rev-vdW-DF2 predicts that the band of the Si-H stretch of SiH bonded to three Si (3 modes per cell) at the reacting site before the step SiHCl3(g) → SiCl3* + H* (at two bonded surface atoms (bare Si and bare Si)) on otherwise H-terminated Si(110) (cell area 1.3 nm²) (remark: not checked against measurements) has an IIR per cell (E ⊥ surface) of 30 km/mol.
r2SCAN+rVV10 predicts that the band of the O-H stretch of weakly hydrogen-bonded OH bonded to Si (one mode per cell) at the reacting site before the step O-H* + InMe3 → O-InMe2* + CH4 on OH-terminated α-cristobalite SiO₂(101) with 4.9 single Si-OH groups per nm² (cell area 1.6 nm²) (remark: not checked against measurements) has an IIR per cell (E ⊥ surface) of 18 km/mol.